{"formula": "XeF2 adsorbed on Ir(111)-(2×2)-O with 0.25 ML O in fcc hollows", "case": "coverage 0.98 per nm², reacted: split into Xe (on Ir) and 2 × F (on Ir), 2 Xe-F bonds opened", "xc": "rev-vdW-DF2", "remark": "not checked against measurements; other products may be lower", "reactive adsorption energy from the gas (negative if exothermic) [eV]": -3.90}
{"formula": "am-Al2O3 with 7.2 F per nm² of surface", "case": "ligand transfer F* + AlCl(CH3)2 → Cl* + AlF(CH3)2, which hands Cl to a top Al atom (originally bonded to 2 O and 2 F), in-plane supercell area: 1.11 nm2", "xc": "r2SCAN+rVV10", "remark": "one patch of a glass that a learned potential made; the surface is metastable, as it has a lower form", "zero-point correction to the activation barrier (from the adsorbed state) [eV]": -0.01, "zero-point correction to the transition-state energy (relative to the separated reactants) [eV]": 0.04, "zero-point correction to the adsorption energy before reaction [eV]": 0.05, "zero-point correction to the reaction energy (from the separated reactants to the separated products) [eV]": -0.01}
{"formula": "bare Ru(0001)", "case": "bis(ethylcyclopentadienyl)ruthenium adsorbed on a full inhibitor layer of benzaldehyde (bound by benzaldehyde → C7H5O* + ½ H2; 2.5 per nm²), 1.57 nm² cell", "xc": "r2SCAN+rVV10", "shortest distance from the molecule's H to an inhibitor's O [Å]": 2.29, "height of the precursor's Ru above the undisturbed layer's top heavy atom [Å]": 0.7, "net Bader charge of the adsorbed molecule [e]": 0.01}
{"formula": "boron–germanium neutral-atom pair in isolation", "case": "pair energy minus the sum of the isolated-atom energies, lowest state found", "xc": "scalar-relativistic ωB97M-V", "remark": "not checked against measurements", "interaction energy (0.1 Å apart) [eV]": 11158.9, "interaction energy (0.125 Å apart) [eV]": 7735.7, "interaction energy (0.15 Å apart) [eV]": 5591.6, "interaction energy (0.2 Å apart) [eV]": 3172.7, "interaction energy (0.25 Å apart) [eV]": 1967.6, "interaction energy (0.3 Å apart) [eV]": 1314.4}